Simulation summary

With r²SCAN, we obtain for Ge a lattice parameter a of 5.677 angstrom, a density ρ of 5.274 g/cc and a mean nearest-neighbour (NN) spacing of 2.458 angstrom. Experimentally, it has a = 5.658 Å (diamond, table headed low temperature) and a density of 5.3267 g/cm³ (diamond, 300 K).
With PET-OMAD-S (machine-learned potential), we obtain for orthorhombic Al2NbC3 (Immm) a volume of 10.1 Å³/atom.
With r2SCAN+SOC, we obtain for cubic Ti3NbC4 (P-43m) an E_form of -0.34 eV per atom.
Calculations on AuInCr4Te8 (F-43m) with GGA-PBEsol yield a density ρ of 6.888 g/cc, a mean nearest-neighbour (NN) spacing of 2.704 angstrom, a lattice parameter a of 11.41 angstrom and an average distance from the Te site to its 4 nearest neighbors of 2.715 angstrom.